r²SCAN+rVV10 predicts that bis(ethylcyclopentadienyl)ruthenium adsorbed on a full inhibitor layer of pivalic acid (bound by tBuCOOH + NH2* → C5H9O2* + NH3; 3.4 per nm²) on amorphous Si3N4 surface with 4.3 NH2 nm⁻² and 4.3 NH nm⁻² (lateral cell area: 1.16 nm²) (remark: not checked against measurements; one patch of a glass that a learned potential made; the slab has a lower form) has a ΔE_ads for the molecularly adsorbed state (negative = stable) of -0.64 eV. rev-vdW-DF2//r²SCAN+rVV10 gives the reaction [C4H9O3P]H* + HfCl4 → [C4H9O3P]HfCl3* + HCl at a full inhibitor layer of butylphosphonic acid (bound by BuPO3H2 + OH* → PC4H10O3* + H2O; 3.4 per nm²) on amorphous MoO3 with an OH density of 4.1 nm⁻², as a model of native Mo oxide (lateral cell area: 1.46 nm²) (remark: not checked against measurements; from a constrained structure, not a true saddle; one patch of a glass that a learned potential made) an ETS relative to the separated reactants of -0.80 eV. DD-RSH-CAM predicts that the F(S) defect in ordered GeSe0.75S0.25 in P-1 (chemically ordered alloy) has a distance between F and its nearest neighbor Ge in the +1 charge state of 2.03 Å, a Δr(F) from the lattice site, q = +1 of 0.75 Å, a distance between F and its nearest neighbor Ge in the -1 charge state of 1.84 Å and a Δr(F) from the lattice site, q = -1 of 0.74 Å. rev-vdW-DF2 gives surface-bound SiHI2 on IrSi (011) in the b < a < c axis setting, Si-terminated (remark: this method missed its lab check; some starts fell apart, so it may be short-lived) a formation energy w.r.t. HI(g) + SiH4(g) + H2(g) of -3.46 eV. r²SCAN+rVV10 predicts that one Ar atom in densified form of amorphous SiO2 (site of lowest insertion energy in one supercell, nearest atom of the unperturbed glass 2.76 Å from its center, tightest contact Ar–O 2.88 Å, thermal motion neglected) (remark: the glass is a bond-switching model) has a highest harmonic frequency of the guest (host atoms fixed) of 140 cm^-1, a harmonic wavenumber ν̃ of the 2nd highest guest mode in a rigid glass matrix of 120 cm^-1 and a 3rd highest harmonic vibrational wavenumber of the guest in the rigid glass of 100 cm^-1. a collision-limit estimate on r²SCAN-D4//PBE0-D3(BJ) gives the gas-phase reaction InH2(iPr) → InH2 + iPr (remark: not checked against measurements) an upper limit of log10 k∞ (k∞ in s⁻¹) at 200 °C of -3.3, an upper limit of log10 k∞ (k∞ in s⁻¹) at 300 °C of 0.4 and an upper limit of log10 k∞ (k∞ in s⁻¹) at 400 °C of 3.1. PBE0-D3(BJ)//ωB97X-D3(BJ) gives gaseous RhCl(OH)⁺ (triplet, cation of: chloro(hydroxo)rhodium) an E_elec(S = 2) − E_elec(S = 1) of 0.05 eV. DFT (r2SCAN) gives Zn-site-doped ZnO (P63mc, [B]/([B]+[Zn]) = 6.25%, N_B = 2.6×10²¹ cm⁻³) (periodic dopants in charge state q = 0, undoped lattice parameters from r2SCAN) (remark: not checked against measurements) a Δ_SOC(EF − EC) for the undoped host with rigid bands at the same electron concentration n of 0.000 eV. DFT (r2SCAN) predicts that non-crystalline Ta50N32O18 (spin polarization not included) (remark: a learned potential made the glass) has an average net Bader charge of N of -1.71 e, an average net Bader charge of O of -1.29 e and an average net Bader charge of Ta of 1.56 e. r²SCAN + T-matrix and Boltzmann transport predicts that the Cd(Ga) defect in hexagonal gallium nitride (q = -1, defect density 1×10²⁰ cm⁻³, without phonon-carrier scattering) (remark: this method missed its lab check on dopants that give free carriers; the defect's scattering is probably a little low) has a mean phonon relaxation rate due to defect scattering at 1 THz of 0.072 ns⁻¹, a mean phonon relaxation rate due to defect scattering at 1.5 THz of 0.48 ns⁻¹, a mean phonon relaxation rate due to defect scattering at 2 THz of 2.6 ns⁻¹, a mean phonon relaxation rate due to defect scattering at 3 THz of 140 ns⁻¹, a mean phonon relaxation rate due to defect scattering at 4 THz of 58 ns⁻¹ and a mean phonon relaxation rate due to defect scattering at 6 THz of 44 ns⁻¹. CCSD(T)//ωB97X-D3(BJ) gives SiF2Br → SiFBr + F (gas phase) (remark: not checked against measurements) an energy required to break the bond at T = 0 K of 4.60 eV. CCSD(T)//ωB97X-D3(BJ) gives the gas-phase dissociative electron attachment e⁻ + Ga(Me-amd) → Ga + Me-amd⁻ (Me-amd: N,N'-dimethylacetamidinato) (remark: not checked against measurements) a minimum energy thermochemically required for the reaction at 0 K of 1.95 eV. DFT (r2SCAN) gives an O atom (bonded to 4 In; 2.68 Å from the defect) at an O vacancy holding one H (charge +1; as H on metal; the missing O was bonded to 1 In and 2 Ga; nearest metals Ga at 1.8 Å, In at 2.0 Å, Ga at 2.7 Å, Ga at 3.0 Å and In at 3.2 Å) in amorphous In-Ga-O with In:Ga = 1:1 (remark: such values missed their lab check; a learned potential made the glass) a nuclear quadrupole coupling constant C_Q of ¹⁷O of 1.98 MHz and a quadrupolar asymmetry parameter ηQ of 0.76. DFT (r2SCAN) predicts that Ag at the symmetric Σ17 [001] tilt grain boundary with (530) boundary plane in bcc Mo (one solute per 0.87 nm² of boundary area) (remark: not checked against measurements) has a FS segregation energy with the solute staying at the site exposed by cleavage, substitutional site in bulk Mo as zero (negative = bound) of -1.53 eV. r²SCAN on r²SCAN+rVV10 geometries gives a surface O atom (bonded to 2 Al, and to Hf of the adsorbate; 0.1 Å below the adsorbate-free surface's top heavy atom; one of 2 alike) beside the adsorbed product of the step O-H* + O-HfCl3* → (O)2HfCl2* + HCl (earlier: HfCl4 binds at O-H and loses Cl as HCl) on α-Al2O3 (0001) (hydroxylated, bridging OH: 15.3 nm⁻²) (areal coverage of 0.73 per square nanometer) (remark: the product may have lower forms) an initial-state Bader charge of O (no core hole) of -1.44 e, a net Bader charge of the core-ionized oxygen atom, core-hole charge included of -0.85 e and an initial-state O 1s CLS range over like atoms (max − min) of 0.07 eV. HSE06 on r²SCAN geometries gives an O atom (neighbours Zn at 2.08 Å (which has 4 O), In at 2.12 Å (5 O), In at 2.16 Å (4 O), In at 2.19 Å (6 O); 2.91 Å from the defect) at an O vacancy (charge +1; the missing O was bonded to 3 In and 1 Ga; nearest metals Ga at 1.7 Å, In at 2.2 Å, In at 2.5 Å, In at 2.9 Å and In at 3.4 Å) in amorphous In-Ga-Zn oxide (In:Ga:Zn = 3:1:1) (remark: not checked against measurements; a learned potential made the glass; this form is never the stable one in HSE06) an oxygen-17 isotropic hyperfine coupling (HFC) of -42.5 MHz, a smallest-magnitude principal component of the oxygen-17 hyperfine interaction of -31.8 MHz, a principal ¹⁷O hyperfine coupling constant of intermediate magnitude of -32.1 MHz and an oxygen-17 principal hyperfine parameter A of largest magnitude of -63.5 MHz. HSE06 on r²SCAN geometries gives a Zn atom (bonded to 4 O; 3.74 Å from the defect) at interstitial H (charge -1; as a hydroxyl; nearest metals Ga at 2.4 Å, Zn at 2.5 Å, Ga at 3.1 Å, Ga at 3.6 Å and Zn at 3.6 Å) in low-density amorphous InGaZnO4 (5.24 g/cm³) (remark: such values missed their lab check; a learned potential made the glass; it may ionize in a larger cell; metals trap two of the electrons, and in HSE06 such forms are almost never as stable as charge +1; includes a lasting rearrangement of the glass) a ⁶⁷Zn NMR quadrupolar coupling parameter C_Q of 34.3 MHz. scalar-relativistic r²SCAN predicts that an isolated neutral Mn–W atom pair (collision: head-on, energy: CM frame, electronic state: lowest found) (remark: not checked against measurements) has a closest-approach distance at 300 eV of 0.838 Å, a closest-approach distance at 1000 eV of 0.634 Å and a closest-approach distance at 3000 eV of 0.4586 Å. transition-state theory on optB88-vdW//r²SCAN+rVV10 gives the reaction N-H* + Ru(tmm)(CO)3 → N-Ru(CO)3(tmm·H)* (with one of the surface's NH2 pulled off it and onto the Ru in the product's settled form, so that the unit has no bond to the surface; Ru(tmm)(CO)3 = tricarbonyl(trimethylenemethane)ruthenium) on AlN(0001) with three NH2 and one NH3 per four surface Al atoms (10 Pa gas pressure, 1.00 nm² cell) (remark: r2SCAN+rVV10 missed its lab check on sticking probabilities; a lower path may exist; a product has no bond to the surface, and might desorb; other bonds change too; the polar slab has an unscreened field; the product can fall back, so it assumes a further step that takes 1 s; with estimated vibrations) a log10 of the site-normalized net reaction rate in s⁻¹ at 150 °C, with competing channels neglected of -26.8, a log10 of the site-normalized net reaction rate in s⁻¹ at 250 °C, with competing channels neglected of -24.1, a log10 of the site-normalized net reaction rate in s⁻¹ at 350 °C, with competing channels neglected of -22.3 and a log10 of the site-normalized net reaction rate in s⁻¹ at 450 °C, with competing channels neglected of -20.9. r²SCAN+rVV10//rev-vdW-DF2 gives the elementary step Rh(PF3)4* → Rh(PF3)3* + PF3* on Si-terminated RhSi(011) in the MnP structure (b < a < c setting) (remark: the same calculation in rev-vdW-DF2 missed its lab check; no saddle, as the path falls straight to the products) an activation energy along the proposed path, from the adsorbed reactant of 0.05 eV. r²SCAN+rVV10 gives the reaction Si-H + H2O → Si-OH + H2 of one molecule with one Si-H bond in a-SiCN:H with 39 at.% H (modeled as Si36N22C28H54) (at one 1.49 Å bond picked for a low transition state, with the attacked Si bonded to 1 H, 2 N and 1 C, and the leaving H to 1 Si, at the transition state) (remark: the glass is a bond-switching model; other bonds change too) a leaving-group distance d(Si–H_lg) at the attacked Si of 2.54 Å, a Si–O_mol distance at the attacked Si of 2.69 Å, a separation of the migrating hydrogen from the molecule-derived oxygen of 2.13 Å and a distance d between the departing hydrogen and the hydrogen being transferred of 0.76 Å. PBE0-D3(BJ)//ωB97X-D3(BJ) predicts that gas-phase OH⁺ formation via e⁻ + TiCl2(OH)2 → TiCl2(OH) + OH⁺ + 2e⁻ (remark: not checked against measurements) has a minimum energy thermochemically required for the reaction at 0 K of 17.22 eV. PBEsol ΔSCF on r²SCAN+rVV10 geometries gives a Hf atom (bonded to 4 N, and to 2 Ir of the surface) of intact adsorbed Hf(NMe2)4 on adsorbate-free Ir (111) facet (areal coverage of 0.98 per square nanometer) (remark: not checked against measurements; less sure for a transition metal in a compound) a core-level Hf 4f7/2 binding-energy shift (relative to Hf bonded to 4 N in gaseous Hf(NMe2)4, after adding the adsorbate-free surface's work function) of 0.60 eV. r²SCAN + spin-orbit coupling + Boltzmann transport with a constant mean free path predicts that NbNiSi in Pnma (r2SCAN structure, axes b < a < c) (remark: not checked against measurements) has a transverse orbital magnetoresistance Δρ/ρ at Bλ = 100 T nm (averaged over three axes) of 3.4 %, a transverse orbital magnetoresistance Δρ/ρ at Bλ = 1000 T nm (averaged over three axes) of 70 %, an orbital LMR at B × MFP = 100 T nm (mean of three axes) of 1.4 % and an orbital LMR at B × MFP = 1000 T nm (mean of three axes) of 21 %.